Simulation summary

low-density a-InGaZnO$_4$ (ρ = 5.53 g/cm³), O atom (bonded to 2 In and 1 Zn at 1.93 to 2.06 Å), defect-free, melt-quenched sample 6
functional: r2SCAN meta-GGA
remark: such values missed their lab check; a learned potential made the glass
¹⁷O C_Q: 5.37 MHz
quadrupolar asymmetry parameter η$_Q$: 0.21